Task: estimate the r2SCAN result for a neutral vacant carbon site in InZr2C MAX phase (32 atoms/cell).
Answer: mean radial shift ⟨Δr⟩ of the defect's first neighbours (negative if inward) 0.079 Å and maximum change in position of a host atom 0.081 Å

Task: estimate the r2SCAN+SOC result for the (1 1 0) surface of rock-salt ThS (thickness t = 4.0 Å) (remark: doubtful: it includes the strain energy of another functional's geometry).
Answer: surface energy per unit area 1.3 J m⁻²

Q: What does LDA give for a chromium atom occupying an iron lattice site (next to 6 Fe and 2 Mn) in Fe5Mn (P-3m1, no. 164) (20% Cr doping) (remark: doubtful)?
A: The electronic density of states near the Fermi level (within about 0.4 eV) is 1.113 states/eV per atom, the spin polarization near E_F is 7.43 %, the cell spin magnetic moment is 8.233 μB and the highest spin moment of any atom is 1.969 μB.

Q: What does PBEsol give for the (1 1 0) surface of CuP2 (P21/c, no. 14) (thickness t = 7.1 Å)?
A: The surface energy per unit area is 0.8 J m⁻².

Q: What does PBEsol give for a mercury atom occupying a cadmium lattice site in sphalerite-type CdTe (substitution level 1/16)?
A: The substitution energy E_sub is 0.5 eV.

In experiments on undoped MgTe (β, wurtzite, P63mc), the band gap is 3.49 eV (direct).
Task: estimate the HSEsol result for Sb substituting for Te in wurtzite MgTe (P63mc) (1 in 18).
Answer: calculated widest gap in the density of states around E_F 2.107 eV, calculated HOMO-LUMO gap 0.556 eV, cell spin magnetic moment 1 μB and highest spin moment of any atom 0.289 μB

Task: estimate the revTPSS result for the (11-20) surface of Pb2SeTe (R-3m) (4.4 Å film) (remark: doubtful: it includes the strain energy of another functional's geometry).
Answer: surface energy per unit area 0.2 J m⁻²

Task: estimate the r2SCAN+rVV10 result for a two-dimensional crystal of 1T-TaS2 (P-3m1, no. 164) (thickness 1 layer).
Answer: electronic density of states near the Fermi level (within about 0.2 eV) 0.470 states/eV per atom